{"formula": "In2O3 (cubic, Ia-3) with a substitutional Lu content of 9.5×10²⁰/cm³ (3.12% of In lattice sites)", "case": "periodic supercell, dopant charge state q = 0, site next to 6 O, undoped r2SCAN cell parameters, site point group 2, SOC not included", "xc": "LAK on r2SCAN geometries", "remark": "not checked against measurements; another form is close in energy, and other methods may prefer it", "shift of the valence band maximum on doping, referenced to the host atomic cores [eV]": -0.011, "fraction of spectral weight preserved at the valence band edge [%]": 97, "fraction of the valence band edge state on lutetium [%]": 0.1, "ΔEC on doping (host-core aligned) [eV]": 0.080, "spectral weight retained by the conduction band edge [%]": 98, "Lu character at the bottom of the conduction band [%]": 1.0}